Simulation summary

Within DFT-PBEsol, an oxygen substitutional on nitrogen (O_N) (next to 6 Ti) in N1 Sc1 Sn1 Ti1 in P-3m1, #164 (site fraction 1/8) is found to have an electronic density of states near the Fermi level (within about 0.4 eV) of 0.499 states/eV per atom. Within DFT-PBEsol, a niobium substitutional on gallium (Nb_Ga) in Heusler Co2MnGa (site fraction 1/8) is found to have an electronic density of states near the Fermi level (within about 0.4 eV) of 0.608 states/eV per atom, a spin polarisation in the vicinity of the Fermi level of 59.79 %, a M_tot per cell of 34.05 Bohr magnetons and a largest local spin magnetic moment μ_spin of 2.783 Bohr magnetons. Cd substituting for Ga in Rh7Ga in Fm-3m (1 in 4) was studied in DFT-HSE06, where its electronic density of states near the Fermi level (within about 0.4 eV) equals 0.668 states/eV per atom. A tin substitutional on copper (Sn_Cu) in B2 PdCu (site fraction 1/16) was studied in DFT-HSE06, where its electronic density of states near the Fermi level (within about 0.4 eV) equals 0.216 states/eV per atom. Within DFT-PBEsol, Pt9 Sb1 Sn2 in P4/mmm, #123 is found to have an electronic density of states near the Fermi level (within about 0.4 eV) of 0.480 states/eV per atom. Within DFT-HSE06, Ni2 Si2 Yb1 in I4/mmm, #139 is found to have an electronic density of states near the Fermi level (within about 0.4 eV) of 0.529 states/eV per atom. Within DFT-PBEsol, a manganese substitutional on titanium (Mn_Ti) (site 1 of 4) in C1 N4 Ti8 in P-4m2, #115 (site fraction 1/16) is found to have an electronic density of states near the Fermi level (within about 0.4 eV) of 0.582 states/eV per atom, a spin polarisation in the vicinity of the Fermi level of 2.20 %, a M_tot per cell of 1.485 Bohr magnetons and a largest local spin magnetic moment μ_spin of 1.425 Bohr magnetons. A neutral Hf vacancy (site 2 of 3) in Hf5In3 in Cmmm (32-atom cell) was studied in TM, where its electronic density of states near the Fermi level (within about 0.4 eV) equals 0.872 states/eV per atom. Ga1 Pt4 Si1 in P4/mmm, #123 was studied in HISS, where its electronic density of states near the Fermi level (within about 0.4 eV) equals 0.128 states/eV per atom. Within AM05, a neutral Ni vacancy in ZrNi4Ga in F-43m (24-atom cell) is found to have an electronic density of states near the Fermi level (within about 0.4 eV) of 0.832 states/eV per atom. Within DFT-PBEsol, a vanadium substitutional on niobium in Ge2 Nb1 in P3212, #153 (site fraction 1/9) is found to have an electronic density of states near the Fermi level (within about 0.4 eV) of 0.375 states/eV per atom. Within DFT-HSE06, Ag15 Pt19 Zn2 in Cm, #8 (pair in the far arrangement) is found to have an electronic density of states near the Fermi level (within about 0.4 eV) of 0.514 states/eV per atom. A nickel substitutional on copper (Ni_Cu) in infinite-layer CaCuO2 (site fraction 1/8) was studied in DFT-r2SCAN (remark: doubtful: the cells may be in different spin or electronic states, so their differences needn't come from the stated change), where its electronic density of states near the Fermi level (within about 0.4 eV) equals 0.166 states/eV per atom. Within SG4, a tellurium substitutional on boron (Te_B) in AlB2-type TaB2 in P6/mmm, #191 (site fraction 1/16) is found to have an electronic density of states near the Fermi level (within about 0.4 eV) of 0.362 states/eV per atom. Within r2SCAN+rVV10, an iron substitutional on cobalt (Fe_Co) (site 4 of 4) in Co7 Cu1 in R-3m, #166 (x_Fe = 3.57%) is found to have an electronic density of states near the Fermi level (within about 0.4 eV) of 0.723 states/eV per atom, a spin polarisation in the vicinity of the Fermi level of -61.66 %, a M_tot per cell of 51.84 Bohr magnetons and a largest local spin magnetic moment μ_spin of 2.967 Bohr magnetons. A lutetium substitutional on vanadium (Lu_V) in L12 VPd3 (site fraction 1/8) was studied in DFT-PBEsol, where its electronic density of states near the Fermi level (within about 0.4 eV) equals 0.901 states/eV per atom, its spin polarisation in the vicinity of the Fermi level equals 68.02 %, its M_tot per cell equals 7.299 Bohr magnetons and its largest local spin magnetic moment μ_spin equals 1.359 Bohr magnetons.